Calculated properties

## amorphous Al₂O₃ sandwiched between TaN(001) electrodes with 4.8 additional O atoms/nm², O atom (bonded to 3 Al at 1.79 to 1.97 Å; 2.6 Å from the defect's centre; 3.8 Å into the amorphous Al2O3 from the electrode's outer plane) at F on O's site (2.1 Å into the amorphous Al2O3 from the electrode's outer plane) in a stack
r²SCAN results
remark: one small model of the interface; the stack has a lower, rebuilt form
Bader atomic charge Q_B(O) in the electronic ground state: -1.72 e
occupancy gain of the atom carrying the core hole (states within about ±1 eV of E_F): 0.00